First-principles data

According to DFT-r2SCAN, PbCd2S3 (space group #44) ([001] axis strained by +4.5%, remaining dimensions unchanged) has a static εr of 11.0.
At the DFT-r2SCAN level, BaSrHf3S8 (space group Cm) shows a static εr of 17.8.
At the DFT-PBEsol level, HfZr2SiO8 (space group #121) (15 GPa) shows a static εr of 20.2.
At the DFT-r2SCAN level, RbScS2O8 (space group #164) shows a static εr of 7.1.